{"compound": "GeH4 adsorbed on hydroxylated bixbyite In2O3(111), with 3.4 bridging OH per nm²", "system": "coverage 0.56 per nm², intact", "method": "r2SCAN+rVV10", "E_def(surface) [eV]": 0.00, "adsorbate preparation energy [eV]": 0.00, "adsorbate-surface interaction energy E_int at the adsorbed geometry [eV]": -0.41, "nonlocal correlation contribution to the adsorption energy (dispersion) [eV]": -0.22, "ΔZPVE upon adsorption [eV]": 0.03, "top harmonic vibrational wavenumber of the adsorbate [1/cm]": 2165}
{"compound": "EtSH adsorbed on TiN(111), with a full layer of F in the places of the next N", "system": "undissociated, 1.08 molecules/nm²", "method": "r2SCAN+rVV10", "remark": "an idealized termination", "E_def(surface) [eV]": 0.01, "adsorbate preparation energy [eV]": 0.00, "adsorbate-surface interaction energy E_int at the adsorbed geometry [eV]": -0.31, "nonlocal correlation contribution to the adsorption energy (dispersion) [eV]": -0.24}
{"compound": "SiHMe3 adsorbed on GaN(0001), with NH2 on three in four of the top Ga atoms and NH3 on the rest", "system": "undissociated, 0.95 molecules/nm²", "method": "r2SCAN+rVV10", "remark": "the slab has an unscreened polarization field", "E_def(surface) [eV]": 0.00, "adsorbate preparation energy [eV]": 0.01, "adsorbate-surface interaction energy E_int at the adsorbed geometry [eV]": -0.38, "nonlocal correlation contribution to the adsorption energy (dispersion) [eV]": -0.24}
{"compound": "PH3 adsorbed on diamond(111), with one H on each top C atom", "system": "coverage 1.14 per nm², intact", "method": "r2SCAN+rVV10", "E_def(surface) [eV]": 0.00, "adsorbate preparation energy [eV]": 0.00, "adsorbate-surface interaction energy E_int at the adsorbed geometry [eV]": -0.17, "nonlocal correlation contribution to the adsorption energy (dispersion) [eV]": -0.12, "ΔZPVE upon adsorption [eV]": 0.02, "top harmonic vibrational wavenumber of the adsorbate [1/cm]": 2396}
{"compound": "Ti(NMe2)4 adsorbed on bare rutile SnO2(110)", "system": "coverage 0.78 per nm², intact", "method": "r2SCAN+rVV10", "remark": "at best metastable, as a reacted form is lower in r2SCAN+rVV10", "E_def(surface) [eV]": 1.09, "adsorbate preparation energy [eV]": 1.86, "adsorbate-surface interaction energy E_int at the adsorbed geometry [eV]": -5.59, "nonlocal correlation contribution to the adsorption energy (dispersion) [eV]": -1.07}
{"compound": "O3 adsorbed on chlorinated α-Al2O3(0001), with 5.1 terminal Cl and 5.1 bridging OH per nm²", "system": "coverage 0.73 per nm², intact", "method": "r2SCAN+rVV10", "E_def(surface) [eV]": 0.16, "adsorbate preparation energy [eV]": 0.02, "adsorbate-surface interaction energy E_int at the adsorbed geometry [eV]": -0.62, "nonlocal correlation contribution to the adsorption energy (dispersion) [eV]": -0.20, "ΔZPVE upon adsorption [eV]": 0.05, "top harmonic vibrational wavenumber of the adsorbate [1/cm]": 1261}
{"compound": "SiF4/GaAs(110) adsorption system with a bare substrate", "system": "undissociated, 0.74 molecules/nm²", "method": "r2SCAN+rVV10", "E_def(surface) [eV]": 0.01, "adsorbate preparation energy [eV]": 0.01, "adsorbate-surface interaction energy E_int at the adsorbed geometry [eV]": -0.41, "nonlocal correlation contribution to the adsorption energy (dispersion) [eV]": -0.20, "ΔZPVE upon adsorption [eV]": 0.01, "top harmonic vibrational wavenumber of the adsorbate [1/cm]": 1026}
{"compound": "CF2 adsorbed on α-cristobalite SiO2(101) with 4.9 NH2 per nm²", "system": "coverage 0.61 per nm², intact", "method": "r2SCAN+rVV10", "remark": "the surface is metastable, as it has a lower form; at best metastable, as a reacted form is lower in r2SCAN+rVV10", "E_def(surface) [eV]": 0.57, "adsorbate preparation energy [eV]": 0.33, "adsorbate-surface interaction energy E_int at the adsorbed geometry [eV]": -1.51, "nonlocal correlation contribution to the adsorption energy (dispersion) [eV]": -0.15, "ΔZPVE upon adsorption [eV]": 0.07, "top harmonic vibrational wavenumber of the adsorbate [1/cm]": 1116}